Simulation summary

| Compound | System | Functional | Remark | Result |
|---|---|---|---|---|
| c-[C(CHCH)CCHCHCHCH]* + O* → c-[C(CCH)CCHCHCHCH]* + OH* on Ru(101̄5) | - | optB88-vdW//rev-vdW-DF2 | not checked against measurements | energy of reaction with all species adsorbed separately -0.02 eV |
| elementary step SiCl₃CH₂CHCH₂* + * → SiCl₂CH₂CHCH₂* + Cl* on CoSi₂(111) with Si termination | - | optB88-vdW//rev-vdW-DF2 | not checked against measurements | energy of reaction with all species adsorbed separately -0.69 eV |
| amorphous TiO₂ surface with an OH density of 4.1 nm⁻² | reaction [C4H9S]* + MoCl5 → Cl* + [C4H9S]MoCl4 at a full inhibitor layer of butanethiol (bound by BuSH + OH* → C4H9S* + H2O; 2.7 per nm²), less one molecule per cell,, A = 1.46 nm² per cell | HSE06-D3(BJ)//r2SCAN+rVV10 | not checked against measurements; in the adsorbed product the ligand only bridges to the surface; one patch of a glass that a learned potential made | reaction energy with the products still adsorbed, referenced to the separated reactants -1.58 eV |
| Cu(111): BHOC(CH₃)(CHC(CH₃)(O))* -> BOC(CH₃)(CHC(CH₃)(O))* + H* | - | rev-vdW-DF2 | not checked against measurements | energy of reaction with all species adsorbed separately 0.01 eV |
| slab of Si(111) whose top-layer atoms are each capped with one H | etch step (*Si)SiHCl2 → *SiH + SiCl2(g) (SiCl2 leaving), simulation cell of 1.15 nm² | HSE06-D3(BJ)//r2SCAN+rVV10 | r2SCAN+rVV10 missed its lab check on desorption | energy of reaction to form the isolated products 2.15 eV; desorption energy E_des of the volatile product 0.56 eV |
| bare Mo(110) slab | reaction MoOCl4 → MoOCl4* (between the inhibitors) at a full inhibitor layer of butanal (bound by butanal → C4H7O* + ½ H2; 5.9 per nm²), less one molecule per cell,, A = 1.54 nm² per cell | rev-vdW-DF2//r2SCAN+rVV10 | not checked against measurements; other bonds change too | reaction energy with the products still adsorbed, referenced to the separated reactants -1.61 eV |
| Ti(CH₃)₂* → Ti(CH₂)(CH₃)* + H* on Si-terminated TiSi(210) (b < c < a) | - | r2SCAN+rVV10//rev-vdW-DF2 | this method puts whole depositions too far uphill | energy of reaction with all species adsorbed separately 0.41 eV |
| bare W(110) slab | reaction Ru(EtCp)(NC4H4) → C11H12NRu* + H* (by C-H scission; Ru(EtCp)(NC4H4) = (ethylcyclopentadienyl)(pyrrolyl)ruthenium), A = 1.13 nm² per cell | rev-vdW-DF2//r2SCAN+rVV10 | not checked against measurements | reaction energy with the products still adsorbed, referenced to the separated reactants -4.45 eV |
| elementary step CH₃NH* + * → CH₂NH* + H* on TaSi₂(101̄2) with Si termination | - | RPBE//rev-vdW-DF2 | not checked against measurements; the surface itself rearranges | energy of reaction with all species adsorbed separately 0.63 eV |
| the reaction NH3* + F* → NH2* + HF* on Rh(111) precovered with 6.0 N per nm² | 1.01 nm² cell | optB88-vdW//rev-vdW-DF2 | not checked against measurements; the layer rearranges into a lower form than its reference; the layer has a lower arrangement that the search missed | energy of reaction with all species adsorbed separately 0.53 eV |
| Ta(NH₂)Cl₄(ads) → Ta(NH₂)Cl₃(ads) + Cl(ads) on ε-TaN(101̄1) (N termination) | - | rev-vdW-DF2 | this method puts whole depositions too far uphill; a bond is so stretched that an adsorbate may be little more than its pieces | energy of reaction with all species adsorbed separately -1.28 eV |
| hydroxylated m-ZrO₂(1̄11) with 4.5 × 10¹⁴ bridging OH/cm² | reaction [C2H5O]* + HfCl4 → Cl* + [C2H5O]HfCl3* at a full inhibitor layer of ethanol (bound by EtOH + OH* → C2H5O* + H2O; 4.5 per nm²), A = 1.33 nm² per cell | ωB97M-V//r2SCAN+rVV10 | not checked against measurements; other bonds change too; the separated products may be too high | reaction energy to the fully separated products, referenced to the separated reactants -0.27 eV |
| (2×1)-reconstructed Ge(100) surface with each dimer atom capped by a single Br | etch step (*Ge)GeBr3 → *GeBr + GeBr2(g) (GeBr2 leaving; once the site has reacted with 2 Br2), simulation cell of 1.28 nm² | HSE06-D3(BJ)//r2SCAN+rVV10 | not checked against measurements; includes the strain of a crowded layer; may include the relief of strain in an etched pit; other bonds change too | reaction energy (to the adsorbed products, before desorption) -0.48 eV |
| Al(CH₃CH(CH₂)CH₃)3Br* decomposition to Al(CH₃CH(CH₂)CH₃)3* + Br* on the Al termination of Al₃Ti(110) | - | rev-vdW-DF2 | this method puts whole depositions too far uphill | energy of reaction with all species adsorbed separately 0.00 eV |
| loss of one H atom from adsorbed CH₃CHCHC(CH₃)O to the Al/Sc-terminated Al₃Sc(111) surface, leaving CH₃CCHC(CH₃)O* and H* | - | r2SCAN+rVV10//rev-vdW-DF2 | not checked against measurements | energy of reaction with all species adsorbed separately -0.23 eV |
| elementary step CH₂NH* + * → CHNH* + H* on NiSi₂(111) with Si termination | - | rev-vdW-DF2 | not checked against measurements | energy of reaction with all species adsorbed separately 0.43 eV |